Simulation summary

A neutral Bi atom on Ge's site in H-covered Ge(001)-2×1 (1.28 nm² cell) was studied in r2SCAN+rVV10 (remark: this method missed its lab check), where its ΔE(9→3) between dimer rows, negative when favorable equals -0.31 eV, its E_seg, 9th → 3rd layer, under a dimer row (negative if favorable) equals 0.00 eV, its segregation energy from the ninth to the fourth atomic layer (between the dimer rows), negative if favourable equals -0.22 eV, its E_seg, 9th → 4th layer, under a dimer row (negative if favorable) equals 0.09 eV, its segregation energy from the ninth to the sixth atomic layer, negative if favourable equals -0.02 eV and its surface segregation energy from atomic layer 9 to atomic layer 1 (top layer = 1), with the site's H displaced to the gas as ½ H₂, negative if favourable equals -1.69 eV.
Within RPBE//r2SCAN+rVV10, a neutral S atom on Si's site in bromine-passivated silicon (001) surface with 2×1 periodicity (A = 2.36 nm² per surface cell) (remark: r2SCAN+rVV10 missed its lab check) is found to have a ΔE(9→3) between dimer rows, negative when favorable of 0.12 eV, a segregation energy from the ninth to the fourth atomic layer (between the dimer rows), negative if favourable of 0.00 eV, an E_seg, 9th → 4th layer, under a dimer row (negative if favorable) of -0.10 eV, a segregation energy from the ninth to the sixth atomic layer, negative if favourable of 0.00 eV and a surface segregation energy from atomic layer 9 to atomic layer 1 (top layer = 1), with the site's Br displaced to the gas as ½ Br₂, negative if favourable of -0.50 eV.